Computed values

ordered Sn0.125Ge0.125Si0.75 [#82] | MACE-MPA-0 (machine-learned potential) | atomic volume: 22.5 Å3/atom
NbVReMoB4 [#38], biaxially strained by -0.5% in the (100) plane | r2SCAN | atomic volume: 10.1 Å3/atom
Ca4Zn2N2BiSb [#139] | r2SCAN | atomic volume: 20.5 Å3/atom
TiV4 [#69] | MACE-MPA-0 (machine-learned potential) | atomic volume: 14.0 Å3/atom